Na₂ThMoO₆ (Cmc2₁) was studied in r2SCAN, where its density equals 5.21 g/cm³, its energy above competing phases equals 155 meV/atom and its cohesive energy equals 5.74 eV/atom.

Within HSE06, SrLuGa3S7 (P31c) is found to have a theoretical band gap of 3.37 eV.